First-principles data

| compound | space group | case | method | remark | result |
|---|---|---|---|---|---|
| 4H-SiC | P63mc | Nb on Si's site, on the quasi-cubic site of Si, net spin 0 μB at charge +1 and 1 μB at charge 0 | DD-r2SCAN + one-dimensional multiphonon theory with HSE06 coupling | from an extrapolated curve; other routes probably dominate; depends on where the coupling is taken; such values missed their lab check badly, and real capture can be far faster | direct non-radiative multiphonon capture cross-section for electrons at room temperature, defect initially in charge state +1 3.9e-19 cm² |
| BC adsorbed on Si-terminated IrSi(011) (axes b < a < c) | - | - | rev-vdW-DF2 | the surface itself rearranges | adsorbate net charge from Bader charge analysis -0.85 e; work function shift on adsorption at 1 adsorbate per 1.57 nm² -0.05 eV; maximum harmonic vibrational wavenumber of the adsorbate 1275 1/cm |
| isolated neutral Rb–W diatomic system | - | b = 0 trajectory on the lowest electronic state found, as a function of relative translational energy | scalar-relativistic MP2 | not checked against measurements; lacks spin-orbit coupling, which matters here | minimum internuclear distance at a collision energy of 3 eV 2.063 Å; minimum internuclear distance at a collision energy of 10 eV 1.757 Å; minimum internuclear distance at a collision energy of 30 eV 1.482 Å; minimum internuclear distance at a collision energy of 100 eV 1.187 Å |
| CH$_3$N(C)CH$_2$(ads) → CH$_3$N(C)CH(ads) + H(ads) on the W(110) surface | - | - | r2SCAN+rVV10//rev-vdW-DF2 | not checked against measurements | surface reaction energy ΔE, each adsorbate in its own cell -0.63 eV |
| gas-phase dissociative ionization e⁻ + CuH(vtms) → CuH⁺ + SiMe3(vinyl) + 2 e⁻ | - | vtms: vinyltrimethylsilane | r2SCAN-D4//ωB97X-D3(BJ) | not checked against measurements | minimum energy thermochemically required for the reaction at 0 K 10.99 eV |
| TiO$_2$(101) (anatase, clean surface) | - | ordered monolayer of the sulfonic acid C12H26O3S (R-SO3H → RSO3* + H*, R = dodecyl, H* on a surface anion) | r2SCAN+rVV10 on rev-vdW-DF2 geometries | not checked against measurements; a small difference, which magnifies errors | differential reaction energy per molecule from 2.58 to 3.45 molecules/nm² (negative = favorable) -2.2 eV; differential reaction energy per molecule from 3.45 to 5.17 molecules/nm² (negative = favorable) -2.1 eV |
| diamond cubic Si | Fd-3m | Sn on Si's site next to interstitial C, charge 0, Cs symmetry, atom: the defect's C, with 3 Si as neighbours | r2SCAN meta-GGA | - | highest single-atom vibrational wavenumber with all other atoms frozen 961 1/cm; second-highest vibrational wavenumber from the single-atom partial Hessian (all other atoms frozen) 768 1/cm; single-atom vibrational frequency in the softest direction with all other atoms frozen 188 1/cm |
| the gas-phase reaction HCl + cyclo[CH2SiH2CH2SiH2] → CH3SiH2CH2SiH2Cl | - | second reactant: a molecular model of a carbosilane ring of two Si; surface modeled: a low-k organosilicate | ωB97M-V//ωB97X-D3(BJ) | not checked against measurements | ΔH of reaction at 298 K -175.8 kJ/mol; reaction Gibbs free energy (T = 100 °C, p = 1 bar) -132.4 kJ/mol; reaction Gibbs free energy (T = 200 °C, p = 1 bar) -120.2 kJ/mol; reaction Gibbs free energy (T = 300 °C, p = 1 bar) -107.9 kJ/mol; reaction Gibbs free energy (T = 400 °C, p = 1 bar) -95.6 kJ/mol |
| CoSi$_2$(111) (bare, Si-Co-Si termination) | - | Ge atom (in Cl3Ge; bonded to 3 Cl, and to Co of the surface) of reacted GeCl4 (split into Cl3Ge (on Co and Si) and Cl (on Co and Si)), adsorbed at a surface density of 0.91 × 10¹⁴ per cm² | r2SCAN on r2SCAN+rVV10 geometries | other products may be lower | Bader charge on Ge in the ground state 1.17 e; Q$_{Bader}$ of Ge (final state, incl. core-hole charge) 1.03 e; change in adsorbate Bader electron population from the ground state to the core-hole state (overestimates electron transfer) 0.96 |
| (112) facet of tetragonal MoSi$_2$, Si-terminated, with adsorbed NH$_3$ | - | lateral cell area: 1.24 nm² | harmonic free energies on RPBE//rev-vdW-DF2 | not checked against measurements; rough, and ignores reactions | equilibrium areal density of the adsorbate at 200 °C and a NH$_3$ pressure of 10 Pa 0.0 per nm²; equilibrium areal density of the adsorbate at 300 °C and a NH$_3$ pressure of 10 Pa 0.0 per nm²; equilibrium areal density of the adsorbate at 400 °C and a NH$_3$ pressure of 10 Pa 0.0 per nm² |
| wurtzite ZnO | - | nearest-neighbor $\mathrm{Ag_{Zn}}$–$\mathrm{S_{O}}$ pair, net charge +3 e | r2SCAN meta-GGA | - | Bader effective charge of an individual Zn atom at a distance of 3.1 Å from the defect center 1.21 e; Bader effective charge of an individual Zn atom at a distance of 3.2 Å from the defect center 1.28 e; Bader effective charge of an individual Zn atom at a distance of 3.4 Å from the defect center 1.28 e; Bader effective charge of an individual O atom at a distance of 3.4 Å from the defect center -1.23 e; ⟨q$_{Bader}$⟩ over 2 Zn atoms at 3.5 Å from the defect centre 1.27 e; Bader effective charge of an individual Zn atom at a distance of 3.7 Å from the defect center 1.28 e |
| SiO$_2$ on (110) silicon | - | Si dangling bond (backed by three Si, a centre of the Pb family) (charge 0; spin moment 1 μB; 0.8 Å into the Si from the interface; nearest its centre are Si at 0.0 Å, Si at 2.3 Å and Si at 2.3 Å) in a stack | PBEsol on HSE06 geometries | atoms' shifts narrowly missed their lab check; one small model of the interface | initial-state Si 2p binding energy shift due to the defect, for a single atom 0.0 Å from the defect centre 0.26 eV; defect-induced ΔE$_B$(Si 2p) (initial state, averaged over 3 atoms 2.3 Å from the defect center) 0.04 eV; defect-induced ΔE$_B$(O 1s) (initial state, averaged over 2 atoms 3.3 Å from the defect center) -0.01 eV; initial-state O 1s binding energy shift due to the defect, for a single atom 3.4 Å from the defect centre 0.00 eV; initial-state O 1s binding energy shift due to the defect, for a single atom 3.5 Å from the defect centre 0.03 eV; initial-state O 1s binding energy shift due to the defect, for a single atom 3.6 Å from the defect centre 0.02 eV |
| gaseous ZnHPh⁻ | - | doublet, anion of: hydrido(phenyl)zinc | ωB97X-D3(BJ) | the ion is at best metastable | Zn Hirshfeld charge -0.17 e; Hirshfeld charge of the lone H atom attached to the central Zn atom -0.26 e; Hirshfeld charge on the phenyl ligand -0.57 e; Hirshfeld ρ$_s$(Zn) 0.77; Hirshfeld spin on the terminal H bound directly to the central Zn 0.07; Hirshfeld spin population on the phenyl ligand 0.16 |
| bare, unpassivated ($\bar{1}$11) surface of the monoclinic polymorph of HfO$_2$ | - | C atom (bonded to 2 H, N and C, and to Hf of the surface) of intact adsorbed Hf(NEtMe)4, adsorbed at a surface density of 0.76 × 10¹⁴ per cm² | HSE06 ΔSCF on r2SCAN+rVV10 geometries | its lab check passed, but had no case like this | C 1s BE (vs. E$_{vac}$ of the adsorbate-free surface, one-point calibration to experiment) 290.96 eV |
| amorphous Si3N4 with 4.3 NH2 and 4.3 NH per nm² | - | reaction RuO4 → RuO4* (in which the surface's Si-N bond parts) at a full inhibitor layer of butylamine (bound by BuNH2 → C4H11N*; 1.7 per nm²), 1.16 nm² cell | HSE06-D3(BJ)//r2SCAN+rVV10 | not checked against measurements; from a constrained structure, not a true saddle; its edge-sharing tetrahedra may be unusually reactive; one patch of a glass that a learned potential made; the adsorbed precursor is ionized, so this holds only at about one per cell; the slab has a lower form | E$_{TS}$ − E$_{IS}$, with the adsorbed state as initial state (IS) 3.64 eV |
| amorphous In-Ga-Zn-O (In:Ga:Zn = 5:1:6) | - | In atom (neighbours O at 2.02, 2.05, 2.13 and 2.13 Å; nearest metal Zn at 3.04 Å; 2.29 Å from the defect) at an O vacancy (charge +2; the missing O was bonded to 1 In, 1 Ga and 2 Zn; nearest metals Zn at 2.0 Å, Ga at 2.1 Å, In at 2.3 Å, Zn at 2.8 Å and Zn at 3.0 Å) | LAK on r2SCAN geometries | such values missed their lab check, which had only other elements; a learned potential made the glass | quadrupole coupling constant C_Q of ¹¹⁵In 583 MHz; electric field gradient asymmetry parameter 0.33 |